Calculated properties

MgS(100)/rhombohedral GeTe(11-20) heterojunction | r²SCAN+rVV10 with HSE06 band edges | valence band offset ΔEv (positive if lower in GeTe): -1.33 eV | conduction band offset ΔEc (positive if lower in GeTe): 1.80 eV